Computed values

* aqueous cleavage of the Si-N bond of Si(OH)2-NH in the ring Si(OH)2NH(SiH2NH)3 (a cluster model of silicon nitride) by HF with H3O⁺, extra explicit H2O: 3, etchant: 1 mol/L, preassociated, mechanism: associative: ωB97M-V/C-PCM//B3LYP-D4 (remark: this method missed its lab check; the change with temperature is unreliable; ωB97M-V's Si-N barriers are far below those from measured etch rates) per-bond log10 TST rate (rate in s⁻¹) for 1 M preassociated etchant at T = 80 °C 7.4
* reaction Si(OH)₃-OGa(OH)₂(H₂O) + HF + H₃O⁺ (aqueous Si–O cleavage, Ga silicate cluster model), extra explicit H2O: 3, etchant: 1 mol/L, preassociated, mechanism: associative: ωB97M-V/C-PCM//B3LYP-D4 (remark: this method missed its lab check; the change with temperature is unreliable; the metal has fewer neighbors than in many solids, so may react far more easily than its film; the metal may hold too few waters; forms with a further bridge, which can be much lower, were left out) per-bond log10 TST rate (rate in s⁻¹) for 1 M preassociated etchant at T = 80 °C 3.8
* aqueous cleavage of the Si-O bond of Si(OH)2-O in the ring Si(OH)2O(Si(OH)2O)3 (a cluster model of SiO2) by F⁻, with 3 extra explicit water molecules and 1 M etchant, via an associative route: ωB97M-V/C-PCM//B3LYP-D4 (remark: this method missed its lab check; the change with temperature is unreliable) log10 k (Eyring, per bond, k in s⁻¹, 80 °C, 1 M etchant) 5.2
* Ge–Si bond cleavage in Ge(SiH₃)(OH)₂-SiH₃ (SiGe cluster model) by HF₂⁻ and NH₄⁺ in aqueous solution, extra explicit H2O: 3, etchant: 1 mol/L, preassociated, mechanism: associative: r2SCAN-D4/SMD//B3LYP-D4 (remark: this method missed its lab check; the change with temperature is unreliable; ωB97M-V's barriers for Ge and SiGe are far above those from measured etch rates) per-bond log10 TST rate (rate in s⁻¹) for 1 M preassociated etchant at T = 80 °C -7.6
* aqueous cleavage of the Ge-H bond of GeH(GeH3)2-H (a cluster model of germanium) by water (helped by NH3), microsolvated by 3 additional H2O, c(etchant) = 1 mol/L, direct path without an adduct: r2SCAN-D4/SMD//B3LYP-D4 (remark: this method missed its lab check; the change with temperature is unreliable; ωB97M-V's barriers for Ge and SiGe are far above those from measured etch rates) log10 k (Eyring, per bond, k in s⁻¹, 80 °C, 1 M etchant) -7.5
* aqueous-phase H₃PO₄ attack cleaving the Ti–N linkage of the Ti(OH)₃-NHTi(OH)₃ cluster representing an oxidized titanium nitride surface, plus 3 explicit H2O, etchant conc. 1 M, route beginning with attachment of the incoming group to the metal: ωB97M-V/C-PCM//B3LYP-D4 (remark: this method missed its lab check; the change with temperature is unreliable; the metal has fewer neighbors than in many solids, so may react far more easily than its film; the metal may hold too few waters; ωB97M-V's barriers on metals are below measured ones; forms with a further bridge, which can be much lower, were left out) log10 k (Eyring, per bond, k in s⁻¹, 80 °C, 1 M etchant) 6.4, log10 k (Eyring, per bond, k in s⁻¹, 160 °C, 1 M etchant) 7.8
* the aqueous cleavage of the Ge-O bond of Ge(OH)3-OGeH3 (a cluster model of GeO2) by HF with H3O⁺, 3 further explicit waters, etchant at 1 mol/L, its parts already together, associative path: r2SCAN-D4/SMD//B3LYP-D4 (remark: this method missed its lab check; the change with temperature is unreliable) per-bond log10 TST rate (rate in s⁻¹) for 1 M preassociated etchant at T = 80 °C 6.5
* aqueous cleavage of the Si-O bond of Si(OH)3-OAs(OH)2 (a cluster model of arsenic-doped oxide) by water (helped by H3PO4), with 3 extra explicit water molecules and 1 M etchant, via an associative route: r2SCAN-D4/SMD//B3LYP-D4 (remark: this method missed its lab check; the change with temperature is unreliable) log10 k (Eyring, per bond, k in s⁻¹, 80 °C, 1 M etchant) 1.8, log10 k (Eyring, per bond, k in s⁻¹, 160 °C, 1 M etchant) 1.7
* aqueous cleavage of the Ge-N bond of Ge(OH)3-NHGeH3 (a cluster model of germanium oxynitride) by F⁻, with 3 extra explicit water molecules and 1 M etchant, via an associative route: ωB97M-V/C-PCM//B3LYP-D4 (remark: this method missed its lab check; the change with temperature is unreliable) log10 k (Eyring, per bond, k in s⁻¹, 80 °C, 1 M etchant) 4.5
* Si nitride Si-N scission by H₃PO₄ (Si(NH₂)(OH)₂-NHSiH₃ cluster, aqueous phase), with 3 extra explicit water molecules and 1 M etchant, via an associative route: LC-ωPBE-D3(BJ)/SMD//B3LYP-D4 (remark: this method missed its lab check; the change with temperature is unreliable; probably overstates the barrier, as another protonated group would leave first; ωB97M-V's Si-N barriers are far below those from measured etch rates) log10 k (Eyring, per bond, k in s⁻¹, 80 °C, 1 M etchant) 8.9, log10 k (Eyring, per bond, k in s⁻¹, 160 °C, 1 M etchant) 7.9
* Si-O hydrolysis step in acidic wet etching of SiO₂ (modeled by the SiF₃-OSi(OH)F₂ cluster) with aqueous H₃O⁺, with 3 extra explicit water molecules and 1 M etchant, via an associative route: PBE0-D3(BJ)/SMD//B3LYP-D4 (remark: this method missed its lab check; the change with temperature is unreliable; probably too high, as the hydronium must stay beside the bond) log10 k (Eyring, per bond, k in s⁻¹, 80 °C, 1 M etchant) 0.7, log10 k (Eyring, per bond, k in s⁻¹, 160 °C, 1 M etchant) 1.0
* the aqueous oxidation of the Si-Si bond of SiH(SiH3)F-SiH3 (a cluster model of silicon) by H2O2, 3 further explicit waters, etchant at 1 mol/L, multistep oxidation: ωB97M-V/C-PCM//B3LYP-D4 (remark: this method missed its lab check; the change with temperature is unreliable) log10 k (Eyring, per bond, k in s⁻¹, 80 °C, 1 M etchant) -1.1
* the aqueous cleavage of the Si-Si bond of Si(SiH3)2(OH)-SiH3 (a cluster model of silicon) by HF2⁻, 1 further explicit water, etchant at 1 mol/L, associative path: ωB97M-V/C-PCM//B3LYP-D4 (remark: this method missed its lab check; the change with temperature is unreliable; rough, as its top isn't a saddle; with so few waters the separated reactants lie too high, so the etchant seems too reactive) log10 k (Eyring, per bond, k in s⁻¹, 80 °C, 1 M etchant) 1.2
* aqueous oxidation of the Si-H bond of Si(OH)-H on an edge of a ten-atom cage cut from silicon and capped with H, as on a (100) face (a cluster model of silicon) by peracetic acid, stepwise oxidative pathway, 1 M etchant, 3 added explicit waters: ωB97M-V/C-PCM//B3LYP-D4 (remark: this method missed its lab check; the change with temperature is unreliable) log10 k (Eyring, per bond, k in s⁻¹, 80 °C, 1 M etchant) -5.0
* the aqueous cleavage of the Si-O bond of Si(CH3)3-OSi(OH)3 (a cluster model of a silylated oxide or low-k film) by H3PO4, 3 further explicit waters, etchant at 1 mol/L, direct path with no adduct: LC-ωPBE-D3(BJ)/SMD//B3LYP-D4 (remark: this method missed its lab check; the change with temperature is unreliable) log10 k (Eyring, per bond, k in s⁻¹, 80 °C, 1 M etchant) -4.5, log10 k (Eyring, per bond, k in s⁻¹, 160 °C, 1 M etchant) -3.2
* Si-N cleavage reaction in silicon nitride wet etching by aqueous H₂F₃⁻ (model cluster SiF₃-N(SiH₃)₂), with 3 extra explicit water molecules and 1 M etchant, via an associative route: LC-ωPBE-D3(BJ)/SMD//B3LYP-D4 (remark: this method missed its lab check; the change with temperature is unreliable; ωB97M-V's Si-N barriers are far below those from measured etch rates) log10 k (Eyring, per bond, k in s⁻¹, 80 °C, 1 M etchant) 5.9
* In-N bond breaking by HF(aq) in InN modeled as an In(OH)₂(H₂O)-NH₂ cluster, plus 3 explicit H2O, etchant conc. 1 M, route beginning with attachment of the incoming group to the metal: PBE0-D3(BJ)/SMD//B3LYP-D4 (remark: this method missed its lab check; the change with temperature is unreliable; the metal has fewer neighbors than in many solids, so may react far more easily than its film; the metal may hold too few waters; ωB97M-V's barriers on metals are below measured ones) log10 k (Eyring, per bond, k in s⁻¹, 80 °C, 1 M etchant) 5.8
* the aqueous cleavage of the Si-Cl bond of Si(SiH3)3-Cl (a cluster model of silicon after a halogen's etch) by F⁻, 1 further explicit water, etchant at 1 mol/L, associative path: r2SCAN-D4/SMD//B3LYP-D4 (remark: this method missed its lab check; the change with temperature is unreliable; rough, as its top isn't a saddle; with so few waters the separated reactants lie too high, so the etchant seems too reactive) log10 k (Eyring, per bond, k in s⁻¹, 80 °C, 1 M etchant) 7.2
* aqueous oxidation of the Si-Si bond of Si(AsH2)(SiH3)(OH)-SiH3 (a cluster model of silicon with arsenic) by HO2⁻, stepwise oxidative pathway, 1 M etchant, 3 added explicit waters: ωB97M-V/C-PCM//B3LYP-D4 (remark: this method missed its lab check; the change with temperature is unreliable) log10 k (Eyring, per bond, k in s⁻¹, 80 °C, 1 M etchant) 8.6
* aqueous cleavage of the Si-H bond of Si(OSiH3)2(SiH3)-H (a cluster model of silicon's native oxide) by water, extra explicit H2O: 3, medium: pure water, mechanism: associative: r2SCAN-D4/SMD//B3LYP-D4 (remark: this method missed its lab check; the change with temperature is unreliable) decadic logarithm of the Eyring–Polanyi rate per bond in s⁻¹ at 80 °C in neat water 0.5, decadic logarithm of the Eyring–Polanyi rate per bond in s⁻¹ at 160 °C in neat water 1.0
* B-O cleavage by aqueous OH⁻ etchant in a BF₂-OSi(OH)₃ cluster model of BSG (borosilicate glass), with 3 extra explicit water molecules and 1 M etchant, via an associative route: r2SCAN-D4/SMD//B3LYP-D4 (remark: this method missed its lab check; the change with temperature is unreliable; rough, as its top isn't a saddle) log10 k (Eyring, per bond, k in s⁻¹, 80 °C, 1 M etchant) 0.0
* aqueous-phase F⁻ attack that cleaves the Si–N bond of the SiN_x model cluster SiF₃-NH₂, with 3 extra explicit water molecules and 1 M etchant, via an associative route: r2SCAN-D4/SMD//B3LYP-D4 (remark: this method missed its lab check; the change with temperature is unreliable; rough, as its top isn't a saddle; ωB97M-V's Si-N barriers are far below those from measured etch rates) log10 k (Eyring, per bond, k in s⁻¹, 80 °C, 1 M etchant) 6.4
* the aqueous cleavage of the Si-O bond of Si(OSiH3)2Cl-OSiH3 (a cluster model of SiO2) by OH⁻, 3 further explicit waters, etchant at 1 mol/L, associative path: r2SCAN-D4/SMD//B3LYP-D4 (remark: this method missed its lab check; the change with temperature is unreliable) log10 k (Eyring, per bond, k in s⁻¹, 80 °C, 1 M etchant) 2.5
* H₃O⁺-assisted cleavage of the Si–O bond by H₃PO₄ in water for the Si(OSiH₃)(OH)₂-OSiH₃ cluster model of SiO₂, extra explicit H2O: 3, etchant: 1 mol/L, preassociated, mechanism: associative: PBE0-D3(BJ)/SMD//B3LYP-D4 (remark: this method missed its lab check; the change with temperature is unreliable) per-bond log10 TST rate (rate in s⁻¹) for 1 M preassociated etchant at T = 80 °C 1.7, per-bond log10 TST rate (rate in s⁻¹) for 1 M preassociated etchant at T = 160 °C 1.7